DFT results

With rVV10, we obtain for Hf2Te3Se3 [Pm] an average nearest-neighbor distance around Te (CN = 4) of 2.951 Å and an average nearest-neighbor distance around Se (CN = 4) of 2.859 Å.
Calculations on an InMnF<sub>3</sub>(010) slab [Ama2, #40] (13.5 Å slab) with PBEsol (remark: not the ground state) yield a mean nearest-neighbour distance of 2.089 Å, a slab thickness between the outermost nuclei of 11.03 Å and a minimum atomic pair distance r<sub>min</sub> of 1.960 Å.
Calculations on SnGeC<sub>4</sub>Si<sub>2</sub> [I-4, #82] with r²SCAN yield a calculated energy gap of 1.84 eV.
Calculations on the (010) surface of Ca2Ga3Al [Cm] (9.0 Å film) with LDA yield a vacuum work function of 3.85 eV.